First-principles data

| compound | system | theory | remark | result |
|---|---|---|---|---|
| θ-TaN(0001), with a full layer of NH in the places of the next N | aniline adsorbed, 0.89 nm² cell, gas at 10 Pa | transition-state theory on r²SCAN+rVV10 | not checked against measurements; a structure isn't fully relaxed | log10 of the equilibrium fractional coverage by the intact molecule at 250 °C, ignoring reactions -7.1 |
| amorphous MoO₃ with 4.1 OH/nm² (model of the native oxide on Mo) | tricarbonyl(trimethylenemethane)ruthenium adsorbed on a full inhibitor layer of butylphosphonic acid (bound by BuPO3H2 + OH* → PC4H10O3* + H2O; 3.4 per nm²), less one molecule per cell,, 10 Pa gas pressure, 1.46 nm² cell | transition-state theory on r²SCAN+rVV10 | not checked against measurements; a structure isn't fully relaxed; one patch of a glass that a learned potential made; the reference layer relaxed to a lower form; with estimated vibrations | log10 of the equilibrium fractional coverage by the intact molecule at 250 °C, ignoring reactions -8.6 |
| β-Si3N4(0001) with 6.0 OH and 6.0 NH per nm², carrying the product of O-H* + Mo(NMe2)4 → O-Mo(NMe2)3* + HNMe2 | H2 adsorbed, 10 Pa gas pressure, 1.50 nm² cell | transition-state theory on r²SCAN+rVV10 | not checked against measurements; a bond of the adsorbed molecule is much longer than in the gas; the precursor's own reaction is doubtful; the slab has a lower form | log10 of the equilibrium fractional coverage by the intact molecule at 250 °C, ignoring reactions -11.2 |
| clean W(110) | MoCl5 adsorbed on a full inhibitor layer of benzenethiol (bound by PhSH → C6H5S* + ½ H2; 2.0 per nm²), 10 Pa gas pressure, 1.48 nm² cell | transition-state theory on optB88-vdW//r²SCAN+rVV10 | not checked against measurements; the inhibitors move aside, over an unknown barrier; with estimated vibrations | log10 of the equilibrium fractional coverage by the intact molecule at 400 °C, ignoring reactions 0.0 |
| bare TiN(100) slab | MoCl5 adsorbed on a full inhibitor layer of iodoethane (bound by EtI → C2H5* + I*; 1.7 per nm²), less one molecule per cell,, 10 Pa gas pressure, 1.78 nm² cell | transition-state theory on rev-vdW-DF2//r²SCAN+rVV10 | not checked against measurements; its electronic state is in doubt; the inhibitors move aside, over an unknown barrier; with estimated vibrations | log10 of the equilibrium fractional coverage by the intact molecule at 400 °C, ignoring reactions 0.0 |
| bare Cu(111) | RuO4 adsorbed on a full inhibitor layer of octylphosphonic acid (bound by OctPO3H2 → PC8H18O3* + ½ H2; 5.4 per nm²), 1.48 nm² cell, gas at 10 Pa | transition-state theory on optB88-vdW//r²SCAN+rVV10 | not checked against measurements; with estimated vibrations | log10 of the equilibrium fractional coverage by the intact molecule at 250 °C, ignoring reactions -8.0 |
| bare C54-TiSi₂(001) slab | H2 adsorbed on a full inhibitor layer of butylphosphonic acid (bound by BuPO3H2 → PC4H10O3* + H*; 3.8 per nm²), 10 Pa gas pressure, 1.57 nm² cell | transition-state theory on r²SCAN+rVV10 | this method missed its lab check on layers' densities and losses; may be too slow, as its settled product isn't used; the slab has a lower form | log10 of the equilibrium fractional coverage by the intact molecule at 250 °C, ignoring reactions -9.0 |
| bare Ru(0001) | tris(acetylacetonato)rhodium adsorbed on a full inhibitor layer of aniline (bound by aniline → C6H6N* + ½ H2; 1.9 per nm²), less one molecule per cell,, 1.57 nm² cell, gas at 10 Pa | transition-state theory on rev-vdW-DF2//r²SCAN+rVV10 | not checked against measurements; with estimated vibrations | log10 of the equilibrium fractional coverage by the intact molecule at 250 °C, ignoring reactions -4.7 |
| a-SiO₂ substrate with 4.1 Si-CH₃ sites per square nanometre | tetrakis(ethylmethylamido)hafnium adsorbed, 10 Pa gas pressure, 1.45 nm² cell | transition-state theory on r²SCAN+rVV10 | not checked against measurements; one patch of a glass that a learned potential made; the slab may have a lower form | log10 of the equilibrium fractional coverage by the intact molecule at 250 °C, ignoring reactions -8.0 |
| H/4H-SiC(0001) (one H on every first-layer Si) | RuO4 adsorbed, 10 Pa gas pressure, 0.98 nm² cell | transition-state theory on optB88-vdW//r²SCAN+rVV10 | not checked against measurements; on the hexagonally stacked one of this polytype's two terraces | log10 of the equilibrium fractional coverage by the intact molecule at 250 °C, ignoring reactions -8.4 |
| native cobalt oxide, modelled as wurtzite CoO(0001) with 5.7 bridging OH/nm² | H2 adsorbed on a full inhibitor layer of ethanol (bound by EtOH + OH* → C2H5O* + H2O; 5.7 per nm²), 10 Pa gas pressure, 1.40 nm² cell | transition-state theory on rev-vdW-DF2//r²SCAN+rVV10 | r2SCAN+rVV10 missed its lab check on layers' densities and losses; includes a rearrangement of the surface; the reference surface relaxed to a lower form; this method nearly closes the oxide's gap | log10 of the equilibrium fractional coverage by the intact molecule at 250 °C, ignoring reactions -8.4 |
| clean Ir(111) | MoCl5 adsorbed on a full inhibitor layer of aniline (bound by aniline → aniline*; 1.3 per nm²), 10 Pa gas pressure, 1.59 nm² cell | transition-state theory on rev-vdW-DF2//r²SCAN+rVV10 | not checked against measurements; with estimated vibrations | log10 of the equilibrium fractional coverage by the intact molecule at 400 °C, ignoring reactions 0.0 |
| non-crystalline Ta₂O₅ with 4.7 surface OH groups per square nanometer | MoCl5 adsorbed on a full inhibitor layer of trimethoxy(propyl)silane (bound by Si(nPr)(OMe)3 + H* → SiC5H13O2* + CH4O; 1.6 per nm²), 10 Pa gas pressure, 1.27 nm² cell | transition-state theory on rev-vdW-DF2//r²SCAN+rVV10 | not checked against measurements; one patch of a glass that a learned potential made; the slab has a lower form; with estimated vibrations | log10 of the equilibrium fractional coverage by the intact molecule at 400 °C, ignoring reactions -6.2 |
| non-crystalline HfO₂ with 6.7 surface OH groups per square nanometer | tris(cyclopentadienyl)lanthanum adsorbed on a full inhibitor layer of (dimethylamino)trimethylsilane (bound by SiMe3(NMe2) + H* → SiC3H9* + C2H7N; 2.5 per nm²), less one molecule per cell,, 10 Pa gas pressure, 1.19 nm² cell | transition-state theory on r²SCAN+rVV10 | not checked against measurements; one patch of a glass that a learned potential made; with estimated vibrations | log10 of the equilibrium fractional coverage by the intact molecule at 250 °C, ignoring reactions -3.2 |
| non-crystalline Al₂O₃ with 7.2 surface OH groups per square nanometer | (cyclopentadienyl)indium adsorbed on a full inhibitor layer of aniline (bound by aniline + OH* → C6H6N* + H2O; 4.5 per nm²), 10 Pa gas pressure, 1.11 nm² cell | transition-state theory on ωB97M-V//r²SCAN+rVV10 | not checked against measurements; one patch of a glass that a learned potential made; the slab has a lower form; with estimated vibrations | log10 of the equilibrium fractional coverage by the intact molecule at 250 °C, ignoring reactions -9.0 |
| Si(100)-(2×1), with one H on each dimer atom, carrying the product of Si-H* + Ru(dmpd)2 → Si-Ru(dmpd)* + Hdmpd (with further changes of bonds) | H2 adsorbed, 10 Pa gas pressure, 1.18 nm² cell | transition-state theory on r²SCAN+rVV10 | not checked against measurements; includes a rearrangement of the surface; the precursor's own reaction is doubtful | log10 of the equilibrium fractional coverage by the intact molecule at 250 °C, ignoring reactions -10.0 |